niobium nickel silicide (NbNiSi) (Imma), neutral nickel vacancy (VNi), simulation box of 36 atoms by r2SCAN+rVV10 -> DOS within ~0.4 eV of EF 0.638 states/eV per atom
V2SnO6 (P-31m) by r2SCAN+rVV10 -> DOS within ~0.4 eV of EF 0.416 states/eV per atom, near-EF spin polarization 99.10 %, max. atomic spin moment ms 1.002 Bohr magnetons
Sc-Ti-Ir compound ScTi2Ir9 (P4/mmm) by WC -> DOS within ~0.4 eV of EF 0.845 states/eV per atom
magnesium chromium manganese sulfide (Mg2CrMn3S8) (R-3m), phosphorus at the sulfur position (PS) (next to 1 Mg and 3 Mn), sublattice concentration 1/16 by HSE -> DOS within ~0.4 eV of EF 0.219 states/eV per atom, near-EF spin polarization 99.99 %, total spin magnetic moment of the cell 29 Bohr magnetons, max. atomic spin moment ms 4.177 Bohr magnetons
strontium gold indium silicide (Sr2Au4InSi3) (P-4m2), neutral gold vacancy (VAu) (site 1 of 3), simulation box of 30 atoms by optPBE-vdW -> DOS within ~0.4 eV of EF 0.416 states/eV per atom
Mg-Sc-Ru compound MgSc3Ru2 (P4/mmm), silver at the magnesium position (AgMg), Ag doping level: 25% by r²SCAN -> DOS within ~0.4 eV of EF 0.522 states/eV per atom
Sc-Rh-In-Sn compound Sc3RhIn3Sn2 (P31m), neutral rhodium antisite on the scandium site (RhSc), simulation box of 27 atoms by r²SCAN -> DOS within ~0.4 eV of EF 0.370 states/eV per atom
VSnS2Se2 (P-3m1) by HSE -> DOS within ~0.4 eV of EF 0.123 states/eV per atom, near-EF spin polarization 90.31 %, max. atomic spin moment ms 1.336 Bohr magnetons